Q: What does r²SCAN+U give for Mg2MnAsO6 (#1)?
A: The field gradient Vzz (Mn) is -4.42 ×10²¹ V/m², the field gradient's asymmetry (Mn) is 0.13, the quadrupole coupling size (Mn) is 35.3 MHz, the highest NQR line (Mn) is 10.5 MHz, the field gradient Vzz (As) is -8.36 ×10²¹ V/m² and the field gradient's asymmetry (As) is 0.07.

Q: What does r²SCAN+rVV10 give for Sr6Sn2NSe (Fm-3m)?
A: The field gradient Vzz (Se) is 0.00 ×10²¹ V/m².